Simulation summary

Within HSE, a Mn dopant on a Hf site in HZO (HfZrO4) [Pc, monoclinic] (polar orthorhombic phase, Hf and Zr in alternate (001) planes, charge +1, spin 2, about C1 symmetry, nucleus: Hf with 7 O at 2.02 to 2.35 Å, 3.32 Å from the atom with the most spin) (remark: hardly checked against measurements for such a metal; a state with opposed spins is lower; the ground state is unsure; the isotropic part lacks core polarization) is found to have a ¹⁷⁷Hf Fermi contact hyperfine interaction of 2.66 MHz and a dipolar ¹⁷⁷Hf hyperfine coupling constant T (A∥ = a_iso + 2T) of 0.26 MHz.
Within PBEsol on HSE06 geometries, a N dopant on an O site adjacent to interstitial Cu in monoclinic hafnium oxide [P21/c, monoclinic] (charge +1, spin 1/2, on the O site with 3 Hf at a mean 2.08 Å, about C1 symmetry, nucleus: Hf with 6 O at 2.05 to 2.25 Å, 1 N at 2.10 Å and 1 Cu at 2.52 Å, 2.52 Å from the atom with the most spin) (remark: hardly checked against measurements for such a metal; the isotropic part lacks core polarization) is found to have a ¹⁷⁷Hf Fermi contact hyperfine interaction of -7.23 MHz and a dipolar ¹⁷⁷Hf hyperfine coupling constant T (A∥ = a_iso + 2T) of 0.33 MHz.